Simulation summary

MgTe (F-43m), Sn substituting for Te, 1 in 27 / hybrid DFT (HSE06) / total spin moment ms of the cell: 2 Bohr magnetons / largest atomic spin magnetic moment: 0.588 Bohr magnetons
CaIrCoSi2 (I-4m2) / DFT (r2SCAN) / formation enthalpy: -0.79 eV/atom